First-principles data

We ran GGA-PBE on KCrF3 (C2/m) (-2.4% biaxial strain in the (001) plane, other dimensions held) and found that its magnetic moment is 0.80 μB per atom.
We ran MACE-MPA-0 (machine-learned potential) on BaSr2Nb3O9 (P4/mmm) and found that its elastic stiffness coefficient c44 is 54.02 GPa, its Poisson's ratio (Hill) is 0.307, its longitudinal sound velocity vl (polycrystalline) is 6.693 km/s, its shear sound speed (polycrystalline) is 3.534 km/s and its Debye temperature from elastic constants is 490.3 K.
We ran PBE0@PBE on CsLiNb2O6 (R3m) and found that its calculated band gap is 5.51 eV.
We ran PET-OMAD-S (machine-learned potential) on SrAg2Si2 (I4/mmm) (-2% biaxial strain in the (001) plane) and found that its strain energy per atom is 5.537 meV per atom and its direction-averaged in-plane stress σip (positive for tension) is -2.460 GPa.
When Ni4TiSiO8 (F-43m) (on the lattice of Ni4TiGeO8) is calculated with rigid-ion Morse (force field), the lowest zone-center optical phonon frequency (negative if imaginary) is 137.4 cm-1.
We ran GGA-PBEsol on an isolated sheet of SnGeBi4Te8 (remark: doubtful: the gap is so narrow that the bands may be inverted) and found that its electron band mass is 0.09 m_0.
When ordered AlP0.5As0.5 (R3m) (-0.5% uniaxial strain along [0001]) is calculated with GFN1-xTB (tight binding), the strain energy per atom is 0.187 meV per atom and the stress along the uniaxial loading direction (positive for tension) is -0.558 GPa.
When RbBiTe2 (P63/mmc) is calculated with HSEsol, the calculated band gap is 1.48 eV.